DFT results

## Na2ScCoO4 (sodium scandium cobalt oxide) (P2/m, monoclinic)
HSE12s results
average electron effective mass: 1.01 m₀

## GeClF3 (Cmc21), at 3 GPa
rVV10 results
average electron effective mass: 0.55 m₀